amorphous Ga-Zn oxide (Ga:Zn = 1:2), Zn atom (bonded to 4 O; 2.40 Å from the defect) at an O vacancy (charge +2; the missing O was bonded to 1 Ga and 3 Zn; nearest metals Ga at 2.1 Å, Zn at 2.4 Å, Zn at 2.4 Å, Zn at 2.6 Å and Zn at 3.3 Å); r2SCAN (remark: not checked against measurements; a learned potential made the glass; includes a lasting rearrangement of the glass; without the cell's charged background, about 0.2 eV higher per unit of positive charge; with the core hole its sign may differ); initial-state ΔBE(Zn 1s) vs. the Zn mean in the defect-free film -0.32 eV; initial-state Zn 1s core-level binding energy shift relative to the same atom in the defect-free structure -0.65 eV
non-crystalline Ga-Zn oxide of metal composition Ga:Zn = 1:5, Zn atom (bonded to 3 O; 3.54 Å from the defect) at interstitial H (charge -1; as a hydroxyl; nearest metals Zn at 2.5 Å, Zn at 2.5 Å, Zn at 2.6 Å, Zn at 2.6 Å and Zn at 2.9 Å); r2SCAN (remark: not checked against measurements; a learned potential made the glass; it may ionize in a larger cell; metals trap two of the electrons, and in HSE06 such forms are almost never as stable as charge +1; includes a lasting rearrangement of the glass; without the cell's charged background, about 0.2 eV higher per unit of positive charge; with the core hole its sign may differ); initial-state ΔBE(Zn 1s) vs. the Zn mean in the defect-free film 0.31 eV; initial-state Zn 1s core-level binding energy shift relative to the same atom in the defect-free structure -0.35 eV